crystal	symmetry	functional	remark	E_f [eV atom⁻¹]
ordered Cd0.25Mg0.75O	R3m	DFT (LDA)	doubtful: it includes the strain energy of another functional's geometry	-2.48
CaCdZnO3	P2_1/m	DFT (PBEsol)	-	-1.81